First-principles data

r2SCAN meta-GGA run on N4ScTi3 (C2/m, no. 12) finished: crystallographic density D_x = 5.11 g/cm^3, energy above the convex hull of competing phases = 11 meV atom⁻¹, D(E_F) = 0.39 per eV per atom
r2SCAN meta-GGA run on AuNTi2 MAX phase finished: crystallographic density D_x = 9.55 g/cm^3, energy above the convex hull of competing phases = 38 meV atom⁻¹, cohesive energy of the solid = 5.62 eV/atom, D(E_F) = 0.37 per eV per atom
r2SCAN meta-GGA run on B2CaLi4O6 (Pnnm, no. 58) finished: crystallographic density D_x = 2.40 g/cm^3, energy above the convex hull of competing phases = -5 meV atom⁻¹, cohesive energy of the solid = 5.54 eV/atom
r2SCAN+U run on O22V9 (P-1, no. 2) finished: crystallographic density D_x = 3.53 g/cm^3
r2SCAN meta-GGA run on Fe2Ir3 (R-3m, no. 166) finished: crystallographic density D_x = 16.92 g/cm^3, energy above the convex hull of competing phases = 88 meV atom⁻¹, cohesive energy of the solid = 6.22 eV/atom, D(E_F) = 0.88 per eV per atom
r2SCAN meta-GGA run on Al2FeSi2 (C2/m, no. 12) finished: crystallographic density D_x = 3.96 g/cm^3, energy above the convex hull of competing phases = 128 meV atom⁻¹, cohesive energy of the solid = 4.30 eV/atom, D(E_F) = 0.27 per eV per atom
r2SCAN meta-GGA run on AsPd5Tl (P4/mmm, no. 123) finished: crystallographic density D_x = 11.66 g/cm^3, energy above the convex hull of competing phases = -56 meV atom⁻¹, cohesive energy of the solid = 4.01 eV/atom, D(E_F) = 0.15 per eV per atom
r2SCAN meta-GGA run on InOTi3 (Cmcm, no. 63) finished: crystallographic density D_x = 6.13 g/cm^3, energy above the convex hull of competing phases = 26 meV atom⁻¹, cohesive energy of the solid = 5.13 eV/atom, D(E_F) = 0.53 per eV per atom
r2SCAN meta-GGA run on Cd2MgS3 (Cmc21, no. 36) finished: crystallographic density D_x = 3.91 g/cm^3, energy above the convex hull of competing phases = 8 meV atom⁻¹, cohesive energy of the solid = 3.21 eV/atom
r2SCAN meta-GGA run on GaMn2Sn (I4mm, no. 107) finished: crystallographic density D_x = 6.92 g/cm^3, energy above the convex hull of competing phases = 76 meV atom⁻¹, cohesive energy of the solid = 3.21 eV/atom, D(E_F) = 0.29 per eV per atom
r2SCAN meta-GGA run on AsOsP (P2/m, no. 10) finished: crystallographic density D_x = 10.29 g/cm^3, energy above the convex hull of competing phases = 43 meV atom⁻¹, cohesive energy of the solid = 5.19 eV/atom
r2SCAN meta-GGA run on Y12Co5Bi (Immm) finished: crystallographic density D_x = 5.76 g/cm^3, energy above the convex hull of competing phases = -13 meV atom⁻¹, cohesive energy of the solid = 4.40 eV/atom, D(E_F) = 0.53 per eV per atom
r2SCAN+rVV10 run on ordered Sb2Se0.75S2.25 (P-1, no. 2) finished: crystallographic density D_x = 4.91 g/cm^3, energy above the convex hull of competing phases = 4 meV atom⁻¹, cohesive energy of the solid = 3.22 eV/atom
r2SCAN+rVV10 run on Au2Rb6Se (Immm, no. 71) finished: crystallographic density D_x = 4.07 g/cm^3, energy above the convex hull of competing phases = 59 meV atom⁻¹, cohesive energy of the solid = 2.19 eV/atom, D(E_F) = 0.50 per eV per atom
r2SCAN+U run on AgCu2F6 (C2/m, no. 12) finished: crystallographic density D_x = 5.05 g/cm^3, energy above the convex hull of competing phases = 21 meV atom⁻¹
r2SCAN meta-GGA run on Al10CeFe2 (Cmcm, no. 63) finished: crystallographic density D_x = 4.27 g/cm^3, energy above the convex hull of competing phases = -5 meV atom⁻¹, cohesive energy of the solid = 4.09 eV/atom, D(E_F) = 0.25 per eV per atom
r2SCAN meta-GGA run on multilayer C2Ti3 MXene finished: crystallographic density D_x = 4.53 g/cm^3, energy above the convex hull of competing phases = 89 meV atom⁻¹, cohesive energy of the solid = 6.67 eV/atom, D(E_F) = 0.27 per eV per atom
r2SCAN meta-GGA run on Bi2FeGaO6 (P1, no. 1) finished: crystallographic density D_x = 7.97 g/cm^3, energy above the convex hull of competing phases = 21 meV atom⁻¹, cohesive energy of the solid = 4.48 eV/atom
r2SCAN meta-GGA run on Cu2HgGeSe2S2 (C2) finished: crystallographic density D_x = 6.01 g/cm^3, energy above the convex hull of competing phases = 19 meV atom⁻¹, cohesive energy of the solid = 3.22 eV/atom
r2SCAN+rVV10 run on RbKS (F-43m) finished: crystallographic density D_x = 2.42 g/cm^3, energy above the convex hull of competing phases = 33 meV atom⁻¹, cohesive energy of the solid = 2.85 eV/atom
r2SCAN+rVV10 run on BaCdS2 (Pnma, no. 62), spin-paired calculation finished: crystallographic density D_x = 4.95 g/cm^3, cohesive energy of the solid = 4.06 eV/atom
r2SCAN meta-GGA run on Ruddlesden-Popper Ca3O7Ti2 finished: crystallographic density D_x = 3.82 g/cm^3, energy above the convex hull of competing phases = 11 meV atom⁻¹, cohesive energy of the solid = 6.35 eV/atom [experiment: density 3.75 g/cm³ (annealed at 1200 C)]
r2SCAN+rVV10 run on H6K2O6Pb (R-3, no. 148) finished: crystallographic density D_x = 4.04 g/cm^3, energy above the convex hull of competing phases = -28 meV atom⁻¹, cohesive energy of the solid = 3.71 eV/atom
r2SCAN meta-GGA run on N2NiZr2 (I4/mmm, no. 139) finished: crystallographic density D_x = 7.41 g/cm^3, energy above the convex hull of competing phases = 2 meV atom⁻¹, cohesive energy of the solid = 6.68 eV/atom, D(E_F) = 0.40 per eV per atom